Task: estimate the PBEsol on HSE06 geometries result for a Si-for-Al substitution complexed with an interstitial H atom in theta-alumina (+1 charge state, spin-1/2, at the Al site with 4 O neighbors at an average distance of 1.77 Å, near-C1 symmetry) (remark: this charge is never the stable one).
Answer: summed spin population Σρ(Al) 0.06 electrons, summed spin population Σρ(H) 0.44 electrons, summed spin population Σρ(O) 0.44 electrons and summed spin population Σρ(Si) 0.06 electrons